interstitial H near the interfaces of HfO2 over SiO2 on Si(110), 2.7 Å into the amorphous SiO2 from interface 4, the lower (110) face of Si against SiO2, bonded to 1 O at charge +1, bonded to 1 H at charge -1
functional: HSE06
remark: one site in one model; a metastable level; the defect moves or rebonds away from this site; this method missed its lab check
vertical charge transition level above the Si VBM (charge 0 → -1): 1.17 eV
structural relaxation energy after vertical charging, q = 0 to q = -1: 0.34 eV
vertical charge transition level above the Si VBM (charge -1 → 0): 0.45 eV
structural relaxation energy after vertical charging, q = -1 to q = 0: 0.38 eV
1D configuration coordinate offset ΔQ, charge states 0/-1: 3.2 amu^½ Å